r2SCAN+rVV10//rev-vdW-DF2 predicts that HCl* → Cl* + H* on Cl-precovered Mo(110) (5.3 Cl atoms/nm²) (1.12 nm² cell) (remark: the same calculation in rev-vdW-DF2 missed its lab check on clean surfaces' barriers; the layer rearranges into a higher form than its reference, and a lower one may exist; the saddle is mainly another motion than the bond's breaking) has a reverse activation barrier from the separately adsorbed products of 2.24 eV.